Compound	Symmetry	Case	Theory	Remark	Result
α-cristobalite SiO2(101) with 4.9 Q3 silanols (single Si-OH) per nm²	-	reaction O-GaEt2* + H2O + H2O → O-GaEt(OH)* + C2H6 + H2O (co-reactant's ligand exchange; following O-H* + GaEt3 → O-GaEt2* + C2H6; the grafted Ga is bonded to one O and one OH of the surface), 1.63 nm² surface cell	transition-state theory on rev-vdW-DF2//r2SCAN+rVV10	r2SCAN+rVV10 missed its lab check on barriers	common logarithm of the rate constant in s⁻¹ for the adsorbed reactant to cross the barrier at 100 °C 0.5; common logarithm of the rate constant in s⁻¹ for the adsorbed reactant to cross the barrier at 200 °C 3.0; common logarithm of the rate constant in s⁻¹ for the adsorbed reactant to cross the barrier at 300 °C 4.6; common logarithm of the rate constant in s⁻¹ for the adsorbed reactant to cross the barrier at 400 °C 5.7
clean GaN(10-10)	-	Cl atom (bonded to Ga of the surface) of reacted BCl3 (split into BCl2 (on N) and Cl (on Ga)), surface concentration Γ = 1.01 nm⁻²	r2SCAN on r2SCAN+rVV10 geometries	other products may be lower	net Bader charge of the chlorine atom in the ground state -0.64 e; net Bader charge of the core-ionized chlorine atom, core-hole charge included 0.08 e; Bader electrons gained by the adsorbate upon core-hole creation (overestimates the charge transfer) 0.25
Al(N(CH3)2)3 adsorbed on Al-terminated θ-CuAl2(001)	-	-	detailed balance with unit sticking on optB88-vdW//rev-vdW-DF2	the same calculation in rev-vdW-DF2 missed its lab check on binding energies	log10 of the rate constant for desorption in s⁻¹ at 200 °C -9.8; log10 of the rate constant for desorption in s⁻¹ at 300 °C -4.7; log10 of the rate constant for desorption in s⁻¹ at 400 °C -1.2
tetragonal BaTiO3	P4mm, #99	zinc-for-barium substitution (ZnBa)	DD-RSH-CAM	the perfect host is probably unstable at 0 K; the carriers may be the host's own; a charge may not be stable; a further charge may be stable	most positive thermodynamically stable charge state 4 e
zinc-blende Si0.5Ge0.5	F-43m, #216	interstitial iron (Fe(i)), alloy with ordered site occupancy, spin-only moment 3 μ_B at charge state +1, 2 μ_B at charge state 0	DD-r2SCAN	such values missed their lab check	emission bandwidth at 0 K for electron capture by a center of charge +1 0.11 eV; emission linewidth at 0 K for hole capture by the 0 charge state 0.11 eV
amorphous In-Ga-Zn oxide (In:Ga:Zn = 5:1:6)	-	Zn atom (bonded to 4 O; to 5 O without the defect; 3.66 Å from the defect) at interstitial H (charge +1; as a hydroxyl; nearest metals Zn at 2.2 Å, Zn at 2.5 Å, In at 2.6 Å, In at 2.7 Å and Ga at 2.9 Å)	DFT (r2SCAN)	not checked against measurements; a learned potential made the glass; without the cell's charged background, about 0.2 eV higher per unit of positive charge; with the core hole its sign may differ	initial-state chemical shift of the Zn 1s binding energy from its mean in the defect-free film 0.03 eV; ΔEB(Zn 1s, initial state) with respect to the same site in the defect-free cell 0.22 eV
a-InZnO (In:Zn = 1:1)	-	In atom (bonded to 6 O at 2.12 to 2.28 Å), defect-free, melt-quenched sample 1	HSE06 on r2SCAN geometries	such values missed their lab check, which had only other elements; a learned potential made the glass	nuclear quadrupole interaction constant C_Q(¹¹⁵In) -98 MHz
gaseous Mg(O2CH)⁻	-	singlet, anion of: (formato)magnesium	ωB97X-D3(BJ)	-	shortest Mg–O bond length (central atom to ligand) 2.255 Å; longest Mg–O distance from the central atom to a ligand 2.261 Å; O–Mg–O interatomic angle 59 deg